{"compound": "CaBi2Te4", "space_group": "R-3m", "method": "r2SCAN+rVV10", "calculated energy band gap [eV]": 1.0}
{"compound": "Mn3Ru", "space_group": "Cmcm", "method": "r2SCAN", "stiffness coefficient c11 [GPa]": 209, "stiffness coefficient c12 [GPa]": 100, "stiffness coefficient c13 [GPa]": 83.9, "stiffness coefficient c22 [GPa]": 220, "stiffness coefficient c23 [GPa]": 42.9, "stiffness coefficient c33 [GPa]": 252}
{"compound": "SrInGe", "space_group": "Pnma", "method": "r2SCAN", "L* value": 77, "CIELAB red-green coordinate a*": 0.00, "b* (CIELAB color)": -2, "colour coordinate C* (CIELAB)": 2}
{"compound": "BaGeS3", "space_group": "C2/m", "method": "r2SCAN+rVV10", "splitting of the top two valence bands [eV]": 0.12}
{"compound": "ScPd", "space_group": "Pm-3m", "method": "r2SCAN", "spectral reflectance R(λ) at 450 nm [%]": 21, "spectral reflectance R(λ) at 550 nm [%]": 41, "spectral reflectance R(λ) at 633 nm [%]": 60, "spectral reflectance R(λ) at 650 nm [%]": 63}
{"compound": "Ta4Ru5Rh", "space_group": "C2/m", "method": "r2SCAN", "ρλ along the worst axis [×10⁻¹⁶ Ω m²]": 38.8}
{"compound": "Li3Hg2Tl", "space_group": "P4/mmm", "method": "r2SCAN", "average net Bader charge per Li atom [e]": 0.87, "average net Bader charge per Hg atom [e]": -0.92, "average net Bader charge per Tl atom [e]": -0.76}
{"compound": "K2LiCdCl5", "space_group": "Cmc21", "method": "r2SCAN+rVV10 shifted to the HSE06 gap", "long-wavelength index of refraction": 1.68, "electronic part of the relative permittivity (εel)": 2.81, "real part of the complex refractive index at 589 nm": 1.70, "long-wavelength refractive-index anisotropy": 0.023, "birefringence Δn at 589 nm": 0.026, "V-number": 44}
{"compound": "La2NiGe2", "space_group": "C2/m", "method": "r2SCAN", "interband ε2 at 3 eV": 14, "interband ε2 at 5 eV": 8.9}
{"compound": "C14H10CdN12S2", "space_group": "P2_1/c", "method": "r2SCAN+rVV10", "b-axis electron effective mass [m₀]": 6.9, "effective mass of electrons at an angle of 2° to the crystallographic c axis [m₀]": 23}
{"compound": "RbAgCu2Br4", "space_group": "I222", "method": "HSE06", "calculated smallest direct gap [eV]": 3.88, "calculated band-gap energy (incl. SOC) [eV]": 3.10}
{"compound": "SrZnCo(PO4)2", "space_group": "P-1", "method": "r2SCAN+U", "magnetization M [Bohr magnetons per atom]": 0.0}